Computed values

With r²SCAN on r²SCAN+rVV10 geometries, we obtain for a Hf atom (bonded to 4 Cl, and to 2 O of the surface) of intact adsorbed HfCl4 on (-111)-oriented monoclinic HfO<sub>2</sub> with a hydroxylated surface holding 2.3 terminal OH, 2.3 bridged OH and 2.3 H<sub>2</sub>O per square nanometre (coverage 0.76 per nm²) (remark: a bond of the surface opens) a Bader charge of Hf (ground state) of 2.50 e, a Bader charge of Hf (with the core hole, counting its charge) of 2.53 e and an adsorbate's gain of Bader electrons with the core hole (which overstates the charge transfer) of 0.34.